DFT results

With r2SCAN, we obtain for the (131) Na2NiO3 surface (space group C2/m) (NM calculation) a surface formation energy of 0.78 J/m2. With r2SCAN, we obtain for La2MgO6V (space group R-3) a computed E_gap of 0.65 eV. With the study of doping limits (r2SCAN, against HSE06's band edges), we obtain for AsKMg (space group P4/nmm) an n-type Fermi-level pinning position below the conduction band edge of -0.42 eV, a p-type doping limit above the VBM of -0.49 eV and a min(n-type doping limit below CBM, p-type doping limit above VBM) of -0.49 eV. Calculations on InNY3 (space group Cmcm) with r2SCAN (remark: the magnetic order is undecided) yield a net magnetic moment μ of 0.00 μB/atom. With r2SCAN+U, we obtain for the (010) CaCrLaMoO6 surface (space group Pc) an E_ads(H) on an anion of -0.87 eV. Calculations on Ho3Se2Sn (space group C2/m) (NM calculation) with r2SCAN+rVV10 yield a D_calc of 8.49 g/cm3 and a Fermi-level density of states of 0.272 per eV per atom. Calculations on O4Pr2Sr (space group Pnma) with r2SCAN (remark: 4f moments left out) yield a net magnetic moment μ of 0.00 μB/atom. With r2SCAN+rVV10, we obtain for As4CdIn4Se (space group R3m) a D_calc of 5.59 g/cm3, a decomposition energy (negative if stable) of 8 meV/atom and a cohesive energy (E_coh) of 3.10 eV per atom.